amorphous SiBCN with 8% H (modelled as Si28B24N54C8H10), reaction B-N + H2O → B-OH + H-N of one molecule with one B-N bond, lowest found in a search over such bonds / rev-vdW-DF2 on r2SCAN+rVV10 geometries (remark: the same calculation in r2SCAN+rVV10 missed its lab check on reaction energies; the glass is a bond-switching model; this glass's gap and easiest reactions may be those of defects) / reaction energy (from the free gas and the empty glass, negative if favourable): -2.18 eV
gaseous Sc(iBu)Cl2 / PBE0-D3(BJ) / Sc-C distance (centre to ligand): 2.124 Å / Sc-Cl distance (centre to ligand): 2.307 Å / intrinsic atomic orbital charge on the central Sc: 1.27 e / Bader charge on the central Sc: 1.93 e
the gas-phase dissociative ionization e⁻ + SiMe3(nPr) → SiMe3⁺ + nPr + 2 e⁻ / B2GP-PLYP-D3(BJ)//ωB97X-D3(BJ) (remark: not checked against measurements) / thermochemical threshold energy at 0 K: 9.88 eV
addition channel of the gas-phase MoO$_2$Cl$_2$ + HI reaction leading to MoO(OH)Cl$_2$I / transition-state theory with Eckart tunneling on ωB97M-V//ωB97X-D3(BJ) (remark: not checked against measurements; may be far slower at low pressure) / log10 of the rate constant in cm³ molecule⁻¹ s⁻¹ (100 °C, high-pressure limit): -23.3 / log10 of the rate constant in cm³ molecule⁻¹ s⁻¹ (200 °C, high-pressure limit): -21.3 / log10 of the rate constant in cm³ molecule⁻¹ s⁻¹ (300 °C, high-pressure limit): -19.9 / log10 of the rate constant in cm³ molecule⁻¹ s⁻¹ (400 °C, high-pressure limit): -19.0
cobalt solute at the Σ9 (114)[1-10] coincidence-site-lattice symmetric tilt boundary in bcc tungsten, one solute atom per 0.85 nm² / r2SCAN (remark: only its sign was checked against measurements) / Rice-Wang change in the work of separation per solute atom (negative if embrittling) (solute at its most stable site on either fracture surface): -0.36 eV / change in the work of separation per area (solute at its most stable site on either fracture surface): -0.07 J/m²
dissociative electron attachment to gas-phase MoCl$_5$(AsH$_3$) yielding MoCl$_4$(AsH$_3$)⁻ + Cl / PBE0-D3(BJ)//ωB97X-D3(BJ) (remark: not checked against measurements) / thermochemical threshold energy at 0 K: -0.91 eV
3C-SiC in F-43m, iodine on the carbon site, charge +3, no free-carrier scattering / HSE06 (partly with r2SCAN force constants) + T-matrix and Boltzmann transport (remark: the same calculation in r2SCAN missed its lab check on dopants that give free carriers; the defect's scattering is probably a little low; may not be converged in the phonon mesh; rough, as it's largely extrapolated to long waves; from a small supercell, whose images affect the defect strongly) / lattice thermal conductivity at 300 K (1e21 defects/cm³): 53.2 W/(m K)
a-SiOₓ with x = 1.5 and one extra Mo atom, mean over cells' lowest sites / HSE06 on r2SCAN geometries (remark: not checked against measurements; the glass is a bond-switching model) / transition level above valence band (+2/+1): 0.18 eV / transition level above valence band (+1/0): 0.89 eV
aqueous Si(OH)$_2$F-OSi(OH)$_3$ + HF + H$_3$O⁺ reaction (Si–O cleavage, SiO$_2$ cluster model), 3 further explicit waters, etchant at 1 mol/L, its parts already together, associative path / PBE0-D3(BJ)/SMD//B3LYP-D4 (remark: this method missed its lab check; the change with temperature is unreliable) / log10 of the Eyring rate per bond in s⁻¹ (80 °C, 1 mol/L of preassociated etchant): 5.3
rutile TiO$_2$–GeO$_2$ with (100) superlattice ordering, 3 and 1 cation planes in turn, stress-free, space group P2/m, the ideal rutile cell's axes, single domain at 0 K and fixed strain / LDA (remark: the same calculation in r2SCAN+rVV10 missed its lab check; undoped rutile TiO2 comes out much too soft) / mean static permittivity: 94.9 / static permittivity normal to the layers: 46.9 / static permittivity along a: 47.0 / static permittivity along b: 57.7 / static permittivity along c: 180
amorphous phase of In-Ga-Zn-O with 2:2:1 cation stoichiometry, Zn atom (bonded to 4 O at 1.94 to 2.07 Å), defect-free, quenched sample 4 / LAK on r2SCAN geometries (remark: such values missed their lab check; a learned potential made the glass) / quadrupole coupling C_Q of ⁶⁷Zn: 15.1 MHz
polar orthorhombic (Pca21) ZrO2 with uncompensated vacancies on 3.12% of the O sites, (111) film at -2% biaxial strain, Zr32O62 cell, single domain, axis 1 the long one and 3 along the polarization as counted from fluorite / LDA (remark: not checked against measurements) / piezoelectric constant d33,f of a clamped film (along its normal): -3.25 pm/V
aluminum arsenide AlAs, vacant arsenic site, in its lowest form at each charge / r2SCAN (remark: not checked against measurements) / isotropic principal value of the elastic dipole (positive if it expands the crystal) (charge +3, Fermi level at the valence band top): 9.0 eV
dissociation of adsorbed SiF$_4$ into adsorbed SiF$_3$ and adsorbed F on the Ru/Si-terminated (110) surface of CsCl-type RuSi / r2SCAN+rVV10//rev-vdW-DF2 (remark: the same calculation in rev-vdW-DF2 missed its lab check; DFT didn't follow the whole path) / activation barrier from the adsorbed reactant: 0.93 eV / energy of the transition state relative to the gas-phase reactant: 0.66 eV
amorphous phase of In-Ga-Zn-O with 5:1:3 cation stoichiometry, O atom (bonded to 4 In at 2.14 to 2.27 Å), defect-free, quenched sample 3 / LAK on r2SCAN geometries (remark: such values missed their lab check; a learned potential made the glass) / quadrupole coupling C_Q of ¹⁷O: 0.50 MHz
cubic BAs in F-43m, silicon on the arsenic site, charge -1, no free-carrier scattering, 1e20 defects/cm³ / r2SCAN + T-matrix and Boltzmann transport (remark: this method missed its lab check on dopants that give free carriers) / reduction of the lattice thermal conductivity at 300 K: 82 % / added thermal resistivity at 300 K: 3.2 m K/kW